Calculated properties

When ordered Ge₁.₅Sn₁.₅N₄ (P-6, #174) is calculated with SevenNet-0 (machine-learned potential) (remark: without LO-TO splitting), the highest-frequency Γ mode without LO–TO splitting is 780 1/cm.
We ran PBE on CdZn₂S₃ (Imm2, #44) (remark: without LO-TO splitting) and found that its highest-frequency Γ mode without LO–TO splitting is 310 1/cm.